First-principles data

At the r²SCAN level, a neutral O vacancy in stishovite (SiO2) in P42/mnm (24-atom cell) shows a mean outward shift of the defect site's first shell of neighbours of -0.046 Å and a largest shift of a host atom of 0.080 Å.
At the r²SCAN level, a neutral Sn-site vacancy (site 7 of 7) in Si5 Sn7 in Pm, monoclinic (supercell of 24 atoms) shows a mean outward shift of the defect site's first shell of neighbours of -0.217 Å and a largest shift of a host atom of 0.632 Å.
At the PBEsol level, a neutral S-site vacancy in ordered Cd0.25Hg0.75S0.5Te0.5 in Amm2, orthorhombic (supercell of 32 atoms) shows a mean outward shift of the defect site's first shell of neighbours of -0.173 Å and a largest shift of a host atom of 2.267 Å.
According to r²SCAN, a neutral N-site vacancy (next to 1 Al and 3 Ga) in ordered Al0.5Ga0.5N in P3m1, trigonal (supercell of 32 atoms) has a mean outward shift of the defect site's first shell of neighbours of -0.062 Å and a largest shift of a host atom of 0.087 Å.